{"formula": "cesium rubidium platinum chloride (CsRbPtCl6)", "sg": "F-43m", "case": "at 4 GPa", "xc": "PET-MAD-S 1.6 (machine-learned potential)", "lowest optical phonon at the zone centre (negative if imaginary) [cm⁻¹]": 81.87}
{"formula": "tin magnesium oxide (SnMgO2)", "sg": "P4/nmm", "xc": "PBE", "lattice constant a [Å]": 3.129, "lattice constant c [Å]": 11.66, "density [g/cm³]": 5.091, "mean distance to the nearest neighbour [Å]": 2.157}
{"formula": "intermetallic PdCd3", "sg": "Pm-3m", "xc": "PET-OMat-S (machine-learned potential)", "formation energy [eV/atom]": -0.22}
{"formula": "pyrite-type NiS2", "sg": "Pa-3", "xc": "AM05", "calculated band gap [eV]": 0.00, "measured": "band gap 0.3 eV (pyrite)"}
{"formula": "intermetallic HfZrWMo3", "sg": "R3m", "case": "+3% biaxial strain in the (0001) plane, other dimensions held", "xc": "PET-OMat-S (machine-learned potential)", "energy relative to the unstrained cell [meV/atom]": 41.21, "mean in-plane stress, positive in tension [GPa]": 11.37}
{"formula": "GaAlPSb", "sg": "R3m", "xc": "PBE", "remark": "doubtful: the gap is so narrow that the bands may be inverted", "hole mass (harmonic mean over directions) [m_e]": 0.133}
{"formula": "tantalum disulphide", "case": "free-standing 2D crystal, +1% biaxial strain in its plane", "xc": "PBE", "density of states within about 0.2 eV of the Fermi level [states/eV per atom]": 0.776, "energy relative to the unstrained cell [meV/atom]": 2.934, "mean in-plane stress, positive in tension [N/m]": 1.523}
{"formula": "Cd3SSe2", "sg": "Cm", "case": "-1.5% uniaxial strain along [001]", "xc": "MACE-MPA-0 (machine-learned potential)", "energy relative to the unstrained cell [meV/atom]": 1.173, "uniaxial stress, positive in tension [GPa]": -0.859}